Compound & Case & Theory & Remark & IR intensity per cell with the field normal to the surface [km/mol] \\
\hline
H/Si(110) (H-capped everywhere but the reacting site) & band of the antisymmetric Ge-H stretch of GeH3 bonded to Ge (2 modes per cell) at the reacting site after the step Ge2H6(g) → GeH3* + GeH3* (at two bonded surface atoms (bare Ge and bare Ge)), lateral cell size 1.3 nm² & rev-vdW-DF2 & not checked against measurements; the product may have lower forms & 1.1 \\